Calculated properties

Calculations on a neutral antimony vacancy defect in Cu2AgSbTe4 (#121) (40-atom cell, from the pure elements) with r2SCAN+SOC (remark: doubtful: it includes the strain energy of another functional's geometry) yield an energy of formation of 1.7 eV. Calculations on a neutral N vacancy (site 3 of 3) in Zr4N3 (R3m) (28-atom cell, Zr-rich) with MACE-MPA-0 (machine-learned potential) yield an energy of formation of -0.5 eV. Calculations on the neutral hydrogen interstitial in Pd3SbO8 (#166) (24-atom cell, from the pure elements) with DFT (PBEsol) yield an energy of formation of -0.9 eV. Calculations on the neutral xenon interstitial in SnPtS (#29) (24-atom cell, from the pure elements) with PET-OMat-S (machine-learned potential) yield an energy of formation of 8.6 eV.